First-principles data

1. tetragonal Cs₄Sn₃PbI₁₂ (space group I4/m, no. 87): HSE06+D3(BJ) calculated band gap E_g 1.37 eV
2. LaC₂, (110) slab, approximately 14 Å thick, with Ce on the outermost La sites: DFT-PBE calculated band gap E_g 0.00 eV